Calculations on the ligand transfer O* + MoF6 → O-MoF5* + F*, which hands F to a top Al atom (originally bonded to 3 O) on bare amorphous Al2O3 (1.11 nm² cell) with HSE06-D3(BJ)//r2SCAN+rVV10 (remark: not checked against measurements; one patch of a glass that a learned potential made) yield a reaction energy with the separated reactants as the zero of energy of -2.58 eV. Calculations on the reaction Si-H + HBr → Si-Br + H2 of one molecule with one Si-H bond in hydrogenated amorphous silicon-carbon alloy (a-SiC:H) with 42 at.% H (model composition Si<sub>40</sub>C<sub>44</sub>H<sub>60</sub>) (r(Si–H) = 1.49 Å, one bond selected for low E<sub>TS</sub>, attacked Si CN = 1 (H) + 3 (C), leaving H CN = 1 (Si)) with r2SCAN+rVV10 (remark: this method missed its lab check on reaction energies; the glass is a bond-switching model) yield a ΔE<sub>r</sub> (free gas + empty glass → reacted glass + free gaseous byproduct, < 0 if favorable) of -0.72 eV. With optB88-vdW//rev-vdW-DF2, we obtain for Al(CH<sub>3</sub>)BrCl* → Al(CH<sub>3</sub>)Br* + Cl* on the Al-terminated D0₂₃ ZrAl<sub>3</sub>(110) surface (remark: this method puts whole depositions too far uphill) a reaction energy for separately adsorbed reactants and products of 0.02 eV. Calculations on the reaction Al-N + CH3OH → Al-OCH3 + H-N of one molecule with one Al-N bond in a-AlN (at one 1.9 Å bond picked for a low transition state, with the attacked Al bonded to 4 N, and the leaving N to 5 Al at angles of 85°, 96°, 104° and 133° to the bond) with rev-vdW-DF2 on r2SCAN+rVV10 geometries (remark: the same calculation in r2SCAN+rVV10 missed its lab check on reaction energies; a learned potential made the glass; other bonds change too; the search is unsure in glasses with a metal; the attacked bond doesn't fully break) yield an overall reaction energy from the free gas molecule and guest-free glass to the product (negative if downhill) of 2.68 eV. Calculations on CH<sub>3</sub>C(C)CH<sub>2</sub>* → CH<sub>3</sub>C(C)CH* + H* on the Si-terminated Mo<sub>5</sub>Si<sub>3</sub>(110) surface with optB88-vdW//rev-vdW-DF2 (remark: not checked against measurements) yield a reaction energy for separately adsorbed reactants and products of 0.16 eV. Calculations on PH<sub>2</sub>(ads) → PH(ads) + H(ads) on tetragonal MoSi<sub>2</sub>(110) (Mo/Si termination) with RPBE//rev-vdW-DF2 (remark: not checked against measurements) yield a reaction energy for separately adsorbed reactants and products of -0.19 eV. Calculations on the reaction Hf(CH3O)(MeCp)2(CH3)* + H* → Hf(MeCp)2(CH3)* + CH3OH* on Si-terminated HfSi(210) (axes b < c < a) with rev-vdW-DF2 (remark: this method puts whole depositions too far uphill) yield a reaction energy for separately adsorbed reactants and products of 0.52 eV. Calculations on the etch step (*Si)SiI3 + I(g) → *Si• + SiI4(g) (I• breaking the last Si-Si back bond; once the site has reacted with 2 HI) on Si(111), with one H on each top Si atom (1.15 nm² cell) with HSE06-D3(BJ)//r2SCAN+rVV10 (remark: not checked against measurements; other bonds change too; without the halogen atom's spin-orbit coupling) yield a reaction energy from the separated reactants to the separated products of -1.15 eV. With r2SCAN+rVV10//rev-vdW-DF2, we obtain for the Pt(111) surface reaction cyclo[C(CO)CCHCHCH](ad) → cyclo[CCCHCHCH](ad) + CO(ad) (remark: not checked against measurements) a reaction energy for separately adsorbed reactants and products of 0.04 eV. Calculations on the reaction O-H* + MgCp2 → O-Mg(C5H5)* + CpH (first ligand exchange) on hydroxylated m-ZrO<sub>2</sub>(-111) surface bearing 2.3 terminal and 2.3 bridging OH plus 2.3 H<sub>2</sub>O per nm² (surface cell area 1.33 nm²) with rev-vdW-DF2//r2SCAN+rVV10 (remark: not checked against measurements) yield a reaction energy from separated reactants to separated products of -1.32 eV, a pre-desorption reaction energy, from separated reactants to adsorbed products of -1.50 eV and a product desorption energy of 0.18 eV. With ωB97M-V//r2SCAN+rVV10, we obtain for the reaction O-H* + O-Ti(NMe2)3* → (O)2Ti(NMe2)2* + HNMe2 (later ligand exchange; following O-H* + Ti(NMe2)4 → O-Ti(NMe2)3* + HNMe2; the grafted Ti is bonded to two O and one OH of the surface) on OH-terminated amorphous Ta<sub>2</sub>O<sub>5</sub> (4.7 OH/nm²) (surface cell area 1.27 nm²) (remark: not checked against measurements; one patch of a glass that a learned potential made) a ΔE to the non-interacting products (reaction energy) of -0.26 eV, a reaction energy to the adsorbed products, before desorption of -0.50 eV and a product desorption energy of 0.24 eV. Calculations on the reaction SiH3CH3* → SiH2CH3* + H* on Si-terminated TaSi2(10-12) precovered with 11.8 Si per nm² (1.53 nm² cell) with r2SCAN+rVV10//rev-vdW-DF2 (remark: not checked against measurements) yield a reaction energy for separately adsorbed reactants and products of -1.39 eV. With r2SCAN+rVV10, we obtain for the etch step (*O)2SiCl2 + HCl(g) + H2O(g) → (*O)SiCl3 + *OH + H2O(g) (HCl breaking the Si-O back bond, with H2O as the proton's relay) on (0001) face of alpha-quartz SiO<sub>2</sub> bearing 9.7 geminal silanols per square nanometer (1.44 nm² supercell) (remark: not checked against measurements) a reaction energy from separated reactants to separated products of 0.15 eV, an energy change on forming the adsorbed products from the separated reactants of -0.12 eV and a desorption energy of the gas-phase product of 0.27 eV. With r2SCAN+rVV10, we obtain for the ligand transfer F* + HBr → Br* + HF, which hands Br to a top Hf atom (originally bonded to 5 F and 3 O) on fluorinated (-111)-oriented slab of monoclinic HfO<sub>2</sub> with 18.3 × 10¹⁴ fluorine atoms per cm² (surface unit cell of 1.31 nm²) (remark: not checked against measurements; a surface atom is also pulled from its site; other bonds change too; the starting site has a lower form; the surface is metastable, as it has a lower form) an energy of the adsorbed product state with respect to the separated reactants of 0.08 eV. With rev-vdW-DF2 on r2SCAN+rVV10 geometries, we obtain for the reaction P=O + H2 → P(H)-OH of one molecule with one P=O bond in phosphosilicate glass (P/Si molar ratio 0.125, simulated as Si<sub>32</sub>P<sub>4</sub>O<sub>74</sub>) (lowest located in a site search for this bond type) (remark: the same calculation in r2SCAN+rVV10 missed its lab check on reaction energies; the glass is a bond-switching model) an overall reaction energy from the free gas molecule and guest-free glass to the product (negative if downhill) of 0.52 eV. With optB88-vdW//rev-vdW-DF2, we obtain for the reaction Ta((CH3)3CN)(N(CH3)2)2(NH)* + H* → Ta((CH3)3CN)(N(CH3)2)(NH)* + HN(CH3)2* on N-terminated ε-TaN(10-11) (remark: this method puts whole depositions too far uphill) a reaction energy for separately adsorbed reactants and products of -0.41 eV. Calculations on the reaction SiH3CH3* → CH3* + SiH3* on Si-terminated MnP-type RhSi(011) (axes b < a < c) precovered with 12.6 Si per nm² (1.58 nm² cell) with RPBE//rev-vdW-DF2 (remark: not checked against measurements; the search may have missed a lower arrangement of the layer) yield a reaction energy for separately adsorbed reactants and products of -0.75 eV. Calculations on the reaction C2* → 2 C* on Ru/Si-terminated CsCl-type RuSi(110) precovered with 12.3 Si per nm² (0.97 nm² surface supercell) with optB88-vdW//rev-vdW-DF2 (remark: not checked against measurements; the surface itself rearranges) yield a reaction energy for separately adsorbed reactants and products of -0.19 eV. Calculations on the reaction H2* → 2 H* on Si-terminated tetragonal WSi2(112) precovered with 14.5 Si per nm² (1.24 nm² surface supercell) with RPBE//rev-vdW-DF2 (remark: not checked against measurements; the surface itself rearranges; the layer rearranges into a lower form than its reference; an adsorbed state may be short-lived; the search may have missed a lower arrangement of the layer) yield a reaction energy for separately adsorbed reactants and products of -1.06 eV. With RPBE//rev-vdW-DF2, we obtain for CH<sub>2</sub>N* → HCN* + H* on the Al-terminated NiAl(100) surface (remark: not checked against measurements) a reaction energy for separately adsorbed reactants and products of -0.11 eV. Calculations on the reaction CH3* + H* → CH4(g) (recombinative desorption) at two neighbouring top atoms (In-CH3 and In-H) on H-precovered InN(0001), reaction site excepted (0.75 ML H coverage, 1.30 nm² surface cell) with HSE06-D3(BJ)//r2SCAN+rVV10 (remark: not checked against measurements; its electronic state is in doubt) yield a reaction energy to the adsorbed products, before desorption of 0.32 eV and a product desorption energy of 0.29 eV. With ωB97M-V//r2SCAN+rVV10, we obtain for the ligand transfer F* + SiF3Cl → Cl* + SiF4, which hands Cl to a top Ga atom (originally bonded to 3 F and 2 O) on fluorinated β-phase Ga<sub>2</sub>O<sub>3</sub>(010) with 11.6 F per square nanometre (surface unit cell of 1.37 nm²) (remark: not checked against measurements; the ligand ends on another atom; the surface is metastable, as it has a lower form) a reaction energy from the most strongly bound state found to the separated products of 0.67 eV. Calculations on the decomposition of surface-bound IrO(CH<sub>2</sub>CHCH<sub>2</sub>) to surface-bound Ir(CH<sub>2</sub>CHCH<sub>2</sub>) and oxygen adatom on Ir(100) with rev-vdW-DF2 (remark: this method puts whole depositions too far uphill) yield a reaction energy for separately adsorbed reactants and products of -0.09 eV. Calculations on the reaction Zr-O + HCl → Zr-Cl + H-O of one molecule with one Zr-O bond in a-Zr<sub>2</sub>Al<sub>2</sub>O<sub>7</sub> (for a single typical 2.17 Å bond, target Zr 8-fold coordinated by O, leaving O attached to 1 Al and 2 Zr at 97° and 112° to the bond) with PBE0-D3(BJ) on r2SCAN+rVV10 geometries (remark: the same calculation in r2SCAN+rVV10 missed its lab check on reaction energies; a learned potential made the glass; other bonds change too; the search is unsure in glasses with a metal; the molecule splits at another bond first; the attacked bond doesn't fully break) yield an overall reaction energy from the free gas molecule and guest-free glass to the product (negative if downhill) of 2.02 eV. With r2SCAN+rVV10, we obtain for the etch step *Ga + *OH + HBr(g) → *Ga-Br + H2O(g) (HBr turning OH into H2O) on GaN(0001), with OH on three in four of the top Ga atoms and H2O on the rest (1.05 nm² cell) (remark: not checked against measurements; the polar slab has an unscreened field; the surface is metastable, as it has a lower form) a reaction energy ΔE = E(separated products) − E(separated reactants), best site found of -0.69 eV. Calculations on (C5H5)Al(N(CH<sub>3</sub>)<sub>2</sub>)(a) → Al(N(CH<sub>3</sub>)<sub>2</sub>)(a) + C5H5(a) over Al/Ru-terminated RuAl(110) with RPBE//rev-vdW-DF2 (remark: this method puts whole depositions too far uphill; an adsorbate's ring lies on the surface, and has nearly left its metal) yield a reaction energy for separately adsorbed reactants and products of -0.73 eV. Calculations on the reaction Al(CH3CH(CH2)CH3)2(Cp)* → Al(CH3CH(CH2)CH3)2* + (Cp)* on Al/Cu-terminated θ-CuAl2(101) with rev-vdW-DF2 (remark: this method puts whole depositions too far uphill) yield a reaction energy for separately adsorbed reactants and products of -0.22 eV. With optB88-vdW//rev-vdW-DF2, we obtain for CN(ads) → C(ads) + N(ads) over Al-terminated Ni<sub>2</sub>Al<sub>3</sub> (10-11) (remark: not checked against measurements) a reaction energy for separately adsorbed reactants and products of -1.89 eV. With r2SCAN+rVV10, we obtain for the reaction Zr-O + NH3 → Zr-NH2 + H-O of one molecule with one Zr-O bond in a-ZrSiO<sub>4</sub> (for a single typical 2.24 Å bond, target Zr 6-fold coordinated by O, leaving O attached to 1 Si and 2 Zr at 106° and 129° to the bond) (remark: this method missed its lab check on reaction energies; a learned potential made the glass; other bonds change too; the search is unsure in glasses with a metal; the attacked bond doesn't fully break) an overall reaction energy from the free gas molecule and guest-free glass to the product (negative if downhill) of 1.13 eV. With PBE0-D3(BJ) on r2SCAN+rVV10 geometries, we obtain for the reaction Ge-Se + H2 → Ge-H + H-Se of one molecule with one Ge-Se bond in amorphous GeSe (at one 2.53 Å bond picked for a low transition state, with the attacked Ge bonded to 2 Se and 1 Ge, and the leaving Se to 2 Ge at an angle of 99° to the bond) (remark: the same calculation in r2SCAN+rVV10 missed its lab check on reaction energies; a learned potential made the glass) an overall reaction energy from the free gas molecule and guest-free glass to the product (negative if downhill) of 0.71 eV. Calculations on the reaction B-N + CH3OH → B-OCH3 + H-N of one molecule with one B-N bond in amorphous SiBCN with 8% H (modelled as Si28B24N54C8H10) (at one 1.45 Å bond picked for a low transition state, with the attacked B bonded to 3 N, and the leaving N to 1 H and 2 B at angles of 104° and 118° to the bond) with r2SCAN+rVV10 (remark: this method missed its lab check on reaction energies; the glass is a bond-switching model; this glass's gap and easiest reactions may be those of defects; the attacked bond doesn't fully break) yield an overall reaction energy from the free gas molecule and guest-free glass to the product (negative if downhill) of -2.29 eV. Calculations on the reaction MoN(PF3)* → Mo(PF3)* + N* on Mo/N-terminated β-Mo2N(001) with RPBE//rev-vdW-DF2 (remark: this method puts whole depositions too far uphill; a ligand is bound by another atom than usual) yield a reaction energy for separately adsorbed reactants and products of 0.11 eV.